Computed values

TiSnS4 (C2/m) / PBEsol / density of states within about 0.4 eV of the Fermi level: 0.223 states/eV per atom
K2ZrWO6 (P4/mmm), substitutional N on the O site (next to 2 W), doped with 16.7% nitrogen / PBEsol (remark: doubtful) / density of states within about 0.4 eV of the Fermi level: 0.376 states/eV per atom
YNi2Si2 (I4/mmm), Sb substituting for Si, 1 in 10 / MS2 / density of states within about 0.4 eV of the Fermi level: 0.539 states/eV per atom
AuSn2 (Pbca), Sb substituting for Sn (site 1 of 2), 1 in 16 / PBEsol (remark: doubtful: the average over energy may be far from the value at the Fermi level itself, and can even change the other way) / density of states within about 0.4 eV of the Fermi level: 0.348 states/eV per atom
Ti2AlN3 (P-1) / PBE / density of states within about 0.4 eV of the Fermi level: 0.279 states/eV per atom
Te3Se (Im-3m) / PBEsol / density of states within about 0.4 eV of the Fermi level: 0.548 states/eV per atom
SnWS2TeSe (P3m1), neutral Te antisite on the Se site, supercell of 24 atoms / vdW-DF-cx / density of states within about 0.4 eV of the Fermi level: 0.311 states/eV per atom
Pd2GeSi (Pmn21) / r²SCAN / density of states within about 0.4 eV of the Fermi level: 0.261 states/eV per atom
ZrSnH3 (Cmcm) / PBE / density of states within about 0.4 eV of the Fermi level: 0.198 states/eV per atom
PtCuAl3 (P3m1), neutral vacancy on the Al sublattice (next to 6 Al, 3 Cu and 2 Pt), biaxial ε∥ = +2% on (0001), 45 atoms/cell / PBE (remark: doubtful) / density of states within about 0.4 eV of the Fermi level: 0.195 states/eV per atom
orthorhombic La2CuO4, substitutional Li on the Cu site, 1/4 substitution / r2SCAN+SOC / density of states within about 0.4 eV of the Fermi level: 0.100 states/eV per atom
LaIrSi3 (I4mm), Al substituting for Si (5-fold site), 1 in 15 / r²SCAN / density of states within about 0.4 eV of the Fermi level: 0.288 states/eV per atom
MoReS2Te2 (Imm2), neutral Re interstitial, 24-atom cell / r2SCAN+SOC / density of states within about 0.4 eV of the Fermi level: 0.345 states/eV per atom
Ta5Ge3 (Fmmm) / PBE / density of states within about 0.4 eV of the Fermi level: 0.379 states/eV per atom
CuIn2O4 (I41/amd), neutral Li interstitial, 28-atom cell / vdW-DF-cx / density of states within about 0.4 eV of the Fermi level: 0.512 states/eV per atom / spin polarisation near the Fermi level: -50.10 % / net spin moment of the cell: 2.744 μB / largest spin moment on one atom: 0.496 μB
CoNi4Al3Si2 (Amm2) / SCAN / density of states within about 0.4 eV of the Fermi level: 0.334 states/eV per atom / spin polarisation near the Fermi level: -9.81 % / largest spin moment on one atom: 0.850 μB
Zr2Hf2CN3 (I4/mmm) / WC / density of states within about 0.4 eV of the Fermi level: 0.266 states/eV per atom
TiRuIr2O8 (Cmm2) / PBE / density of states within about 0.4 eV of the Fermi level: 0.499 states/eV per atom
hcp Zr, (11-20)-oriented surface, 8.0 Å thick / r2SCAN+rVV10 / density of states within about 0.4 eV of the Fermi level: 1.189 states/eV per atom
ordered Mg0.5Cd0.5HfRe2Fe2 (P1) / PBEsol / density of states within about 0.4 eV of the Fermi level: 0.907 states/eV per atom / spin polarisation near the Fermi level: -2.81 % / largest spin moment on one atom: 1.438 μB / energy of mixing from MgHfRe2Fe2 and CdHfRe2Fe2 in the Pm structure: -1.638 meV/atom
γ-TiAl / PBE / density of states within about 0.4 eV of the Fermi level: 0.869 states/eV per atom
TiCoSi (P-62m), Ge substituting for Si (next to 6 Co and 3 Ti), 16.7% Ge / LAK / density of states within about 0.4 eV of the Fermi level: 0.631 states/eV per atom
MoN (P63/mmc), neutral vacancy on the Mo sublattice (site 2 of 2), supercell of 32 atoms / r²SCAN / density of states within about 0.4 eV of the Fermi level: 0.378 states/eV per atom
C15 HfV2, substitutional Mn on the Hf site, 1/8 substitution / PBEsol / density of states within about 0.4 eV of the Fermi level: 1.708 states/eV per atom
TaAsCl (P-6m2), Te substituting for Cl, 1 in 8 / PBE+D3(BJ) / density of states within about 0.4 eV of the Fermi level: 0.462 states/eV per atom
NbWSSe3 (P3m1) / optB88-vdW (remark: doubtful) / density of states within about 0.4 eV of the Fermi level: 0.426 states/eV per atom
Ti3WSi8 (C2), substitutional In on the Si site (next to 2 Si and 4 Ti), 1/24 substitution / PBEsol / density of states within about 0.4 eV of the Fermi level: 0.394 states/eV per atom
PbCdTe2 (R-3m), neutral H interstitial, 28-atom cell / PBEsol / density of states within about 0.4 eV of the Fermi level: 0.151 states/eV per atom
Zr6CN5 (P2/m), substitutional O on the N site (site 3 of 3), 1/10 substitution / PBEsol / density of states within about 0.4 eV of the Fermi level: 0.306 states/eV per atom
Ti2SiGe (Pmmm), Ga substituting for Ge, under -1.2% of biaxial strain in the (100) plane (on the ordered crystal's own axes), 1 in 8 / PW91 / density of states within about 0.4 eV of the Fermi level: 0.665 states/eV per atom
TiMoCo6 (P-6m2), neutral Ti antisite on the Co site (site 2 of 2), supercell of 24 atoms / r2SCAN+rVV10 / density of states within about 0.4 eV of the Fermi level: 0.835 states/eV per atom / spin polarisation near the Fermi level: -23.52 % / net spin moment of the cell: 8.049 μB / largest spin moment on one atom: 0.990 μB
Ti2CN (R-3m), substitutional Se on the N site, doped with 14.3% selenium / PBEsol / density of states within about 0.4 eV of the Fermi level: 0.338 states/eV per atom